Calculated properties

Crystal & Symmetry & Case & Method & Lowest optical phonon at the zone centre (negative if imaginary) [cm⁻¹] \\
\hline
CdHgSSe & P3m1 & +0.75% uniaxial strain along [11-20] & PET-OMat-S (machine-learned potential) & 31.64 \\